Computed values

Task: estimate the ωB97X-D3(BJ) result for the saddle point for the gas-phase In(CH3)(OH)2 + H2O → In(OH)3 + CH4 protonolysis reaction (singlet path).
Answer: In-C distance (breaking bond) 2.36 Å, In-C Mayer bond order (breaking bond) 0.57, H-O distance (breaking bond) 1.26 Å, H-O Mayer bond order (breaking bond) 0.41, In-O distance (forming bond) 2.15 Å and In-O Mayer bond order (forming bond) 0.54